Im-3m Li(100)/Cmcm ScSi(001) junction
functional: r2SCAN+rVV10
work of separation: 1.51 J m-2
minimum distance across the interface d_min: 2.43 Å
contact potential difference: -0.712 eV

P-4m2 AlInAs2(100) [zincblende (110)]/P21/c Ba3As14(010) junction
functional: r2SCAN+rVV10
work of separation: 0.452 J m-2
minimum distance across the interface d_min: 2.41 Å
interface dipole potential: -0.128 eV

Im-3m Fe(110) on Im-3m W(110)
functional: r2SCAN+rVV10
work of separation: 5.70 J m-2
minimum distance across the interface d_min: 2.57 Å
contact potential difference: 0.188 eV

Pm-3m RbHgF3(110)/Fd-3m Si(100) junction, lattice match 4
functional: r2SCAN+rVV10
work of separation: 2.23 J m-2
minimum distance across the interface d_min: 1.63 Å
interface dipole potential: 0.646 eV